[DD-PBE0 on HSE06 geometries] α-alumina (R-3c, rhombohedral), C–La defect pair (CAl–LaAl), charge +2, spin 1/2, about C1 symmetry, nucleus: Al with 5 O at 1.79 to 1.97 Å, 2.69 Å from the atom with the most spin: ²⁷Al quadrupolar coupling constant = 6.87 MHz, atomic spin population (Voronoi partitioning) = -0.005 electrons
[PBEsol ΔSCF on r2SCAN+rVV10 geometries] (101) surface of α-cristobalite SiO2 with a single-silanol density of 4.9 nm⁻², N atom (in a molecule with no bond to the surface; bonded to 2 H and C; accepting an H bond from O, donating an H bond to O) of intact adsorbed ethylenediamine, surface concentration Γ = 0.61 nm⁻² (remark: not checked against measurements): core-level N 1s binding-energy shift (relative to N bonded to 2 H and C in gaseous ethylenediamine, a mean over 2 such atoms) = 0.34 eV
[HSE06 + a hydrogenic model with r2SCAN's band mass] magnesium aluminate spinel (Fd-3m, cubic), Er replacing Mg (ErMg) (remark: the host's gap may be too narrow; this method missed its lab check; 4f levels left out): charge-state transition level (+/0) referenced to the VBM = 7.10 eV, charge-state transition level (+/0) under the CBM = 0.08 eV
[r2SCAN with semicore states] amorphous In-Ga oxide (In:Ga = 1:1), O atom (bonded to 1 In and 2 Ga at 1.82 to 2.09 Å), defect-free, quenched sample 6 (remark: such values missed their lab check; a learned potential made the glass): C_Q (e²qQ/h) of ¹⁷O = 5.09 MHz
[HSE06 on r2SCAN geometries] amorphous ternary oxide containing gallium and zinc in a mole ratio of 1 to 2, O atom (bonded to 1 Ga and 3 Zn; 3.96 Å from the defect) at interstitial H (charge +1; as a hydroxyl; nearest metals Ga at 2.4 Å, Zn at 2.4 Å, Zn at 2.5 Å, Zn at 2.9 Å and Zn at 3.0 Å) (remark: such values missed their lab check; a learned potential made the glass; includes a lasting rearrangement of the glass; the sign means little, as η is near 1): C_Q (e²qQ/h) of ¹⁷O = 2.76 MHz
[a mean-field microkinetic model on optB88-vdW//rev-vdW-DF2 (worse than guessing on published processes)] thermal ALD of Ti5Si3 on Si/Ti-terminated Ti5Si3(0001) from Ti(CH3CH(CH3)O)4, then SiH4, doses: 10 Pa for 2 s then 100 Pa for 10 s, with 5 s purges (remark: this model missed its lab check; the model has no sink for the precursor's carbon, so any that stays limits growth; no growth of Ti5Si3, with solid TiO favoured; that may be false, as this functional puts deposition too far uphill): net Si GPC at 100 °C = 0.00 atoms/nm², net Ti GPC at 100 °C = 0.00 atoms/nm²
[DFT (r2SCAN)] Sn at the (20-21)[1-210] symmetric tilt grain boundary of hcp Ru, solute swapped for a Ru atom 1.2 Å from the plane of the boundary, one per 0.72 nm² of boundary area (remark: this method missed its lab check): energy of the segregated solute minus that of the solute on a substitutional site in bulk Ru = -0.24 eV
[r2SCAN+rVV10] GaMe3 adsorbed on bare Ge(111), with adatoms and rest atoms (2×2), intact molecule, surface coverage 0.60 nm^-2 (remark: at best metastable, as a reacted form is lower in r2SCAN+rVV10): q_ads (Bader, net) = -0.18 e, adsorption-induced vacuum level shift = 0.26 eV